1. BiPO4 (space group P2_1/c), keeping the BiAsO4 lattice: PBEsol calculated lowest direct band-gap energy E_dir 3.517 eV
2. Ga3Al (space group I4/mmm): PET-OMat-S (machine-learned potential) lowest optical phonon frequency at Γ (imaginary shown as negative) 52.87 cm^-1